First-principles data

Task: estimate the RPBE ΔSCF on r2SCAN+rVV10 geometries result for an N atom (bonded to 2 C and Hf, and to 2 Mo of the surface) of intact adsorbed Hf(NMe2)4 on O(2×1)/Mo(110) with threefold-hollow adsorption at θ_O = 0.5 (coverage 0.89 per nm²) (remark: not checked against measurements; partly dissociated, with a bond stretched by over 18%; at best metastable, as a reacted form is lower).
Answer: BE(N 1s) + Φ(adsorbate-free surface) − BE(N 1s, N bonded to 2 C and Hf in Hf(NMe2)4 gas) 0.46 eV

Task: estimate the r2SCAN+rVV10 result for polar orthorhombic HfO2 whose cation sites are 6.25% Y and 3.12% Ce, with 1.56% of the O sites vacant to compensate (stress-free, one quasi-random Hf29Y2CeO63 cell).
Answer: a-axis lattice constant 5.251 Å, cell parameter b 5.046 Å and cell length c 5.084 Å

Task: estimate the HSE06 on r2SCAN+rVV10 geometries result for a 4-layer stack of BN in Ab Ba Ac Ca stacking (sites lettered from the bottom, anions in capitals) (remark: not checked against measurements).
Answer: atom-averaged electrostatic potential of layer 2 minus that of layer 1 (counting from the bottom) 24.0 mV, atom-averaged electrostatic potential of layer 3 minus that of layer 2 (counting from the bottom) 113.2 mV and atom-averaged electrostatic potential of layer 4 minus that of layer 3 (counting from the bottom) -18.9 mV

Q: What does HSE give for the fluorine–vacancy complex (F_O–V_O) in theta-Al2O3 in C2/m (in its lowest form at each charge) (remark: not checked against measurements)?
A: The charge-state -1 relaxation volume, Fermi level pinned to the valence band edge is 3.0 Å³, the relaxation volume in charge state -1 with the Fermi level at the conduction band minimum is -4.3 Å³, the strain derivative of the defect formation energy, dE_f/dε, for biaxial tension in the (001) plane, q = -1, E_F at the VBM is -120 meV/% and the ∂E_form/∂ε for [100] uniaxial loading with free lateral relaxation, tensile strain positive, charge -1, Fermi energy at the VBM is -20 meV/%.

Task: estimate the r2SCAN-D4//ωB97X-D3(BJ) result for dissociative electron capture by gaseous MgClI to give MgI + Cl⁻ (remark: not checked against measurements).
Answer: thermodynamic threshold (T = 0 K) 1.08 eV

Task: estimate the ωB97M-V//ωB97X-D3(BJ) result for the gas-phase dissociation TaCl3(OMe)⁻ → TaCl3 + OCH3⁻ (remark: not checked against measurements; spin-contaminated; a ground state's spin is unsure).
Answer: dissociation energy at 0 K 4.57 eV

Task: estimate the r2SCAN ΔSCF on r2SCAN+rVV10 geometries result for a surface Hf atom (bonded to 6 O, and to O of the adsorbate; 1.8 Å below the adsorbate-free surface's top heavy atom) beside intact adsorbed BuPO3H2 on hydroxylated m-HfO2(-111) slab with 2.3 singly coordinated and 2.3 bridge-bonded OH groups per nm² of surface (coverage 0.76 per nm²) (remark: its lab check passed, but had no case like this; at best metastable, as a reacted form is lower; less sure for a transition metal in a compound).
Answer: Hf 4f7/2 BE shift from the substrate signal 0.12 eV, initial-state component of the Hf 4f7/2 binding energy shift with respect to the substrate line 0.04 eV and screening component of the substrate-referenced hafnium 4f7/2 binding-energy shift 0.08 eV

Task: estimate the HSE result for interstitial Fe in 4H-SiC in P63mc (in its lowest form at each charge) (remark: not checked against measurements).
Answer: defect relaxation volume for q = 0 9.6 Å³, dE_f/dε for biaxial strain in the (001) plane, tension positive, q = 0 -273 meV/% and formation energy change per unit tensile strain under [100] uniaxial stress, defect charge 0 -108 meV/%

Task: estimate the RPBE//rev-vdW-DF2 result for dissociation of adsorbed Rh(CO) into Rh* and CO* on Rh(111) (remark: this method puts whole depositions too far uphill).
Answer: energy of reaction with all species adsorbed separately 0.25 eV

Task: estimate the LAK on r2SCAN geometries result for an O atom (bonded to 2 In and 1 Ga; 2.40 Å from the defect) at interstitial H (charge +1; as a hydroxyl; nearest metals Zn at 2.5 Å, In at 2.7 Å, Ga at 2.8 Å, Ga at 3.0 Å and In at 3.1 Å) in a-InGaZnO (In:Ga:Zn = 3:1:2) (remark: such values missed their lab check; a learned potential made the glass; the structure isn't a minimum in HSE06).
Answer: ¹⁷O quadrupole coupling constant (C_Q) 3.36 MHz

Task: estimate the r²SCAN result for substitutional Y on the Ga site at the (0001) extrinsic stacking fault in hexagonal GaN in P63mc (charge 0).
Answer: Bader charge of Y at the site nearest the fault plane 1.98 e, nearest-neighbour distance of Y at the site closest to the fault plane 2.176 Å, Bader charge on Y in the bulk-like region far from the fault 2.00 e, nearest-neighbor distance of Y far from the fault 2.178 Å and relaxation volume far from the fault 11.5 Å³

Task: estimate the HISS result for a Ge vacancy near the interface of SiO2 on relaxed Si0.75Ge0.25(001) (7.9 Å into the Si0.75Ge0.25 from interface 1, at a site bonded to 1 Ge + 3 Si) (remark: one site in one model; not converged with the cell's size; the same calculation in HSE06 missed its lab check).
Answer: defect transition level (-1/-2) above E_V of Si0.75Ge0.25 1.18 eV